Simulation summary

According to DFT (PBEsol), tetragonal Co4Si (I4/m) (-1.5% uniaxial strain along [001], other dimensions held) has a net spin moment of 0.79 μB per atom.